Simulation summary

MACE-MPA-0 (machine-learned potential) run on wolframite-type MgO₄W (010) in P2/c, t_film = 5.8 Å finished: surface energy per unit area = 0.63 J/m2
MACE-MPA-0 (machine-learned potential) run on monoclinic Hg₂Mg (001) in C2/m, t_film = 13.5 Å (remark: doubtful: the cells may differ in a second way, such as a distortion that only some of them made, so their differences needn't come from the stated change) finished: surface energy per unit area = 0.43 J/m2
GGA-PBEsol run on ferroelectric orthorhombic O₂Zr (100), t_film = 10.6 Å (remark: doubtful: it includes the strain energy of another functional's geometry) finished: surface energy per unit area = 1.51 J/m2 [observed: O2Zr (monoclinic, P21/c): mean surface energy 3.4 J/m² (surface enthalpy, anhydrous surface, averaged over facets, calorimetry on nanoparticles)]
r²SCAN run on orthorhombic Al₅As₂P₂Sb (010) in Imm2, t_film = 6.0 Å finished: surface energy per unit area = 0.90 J/m2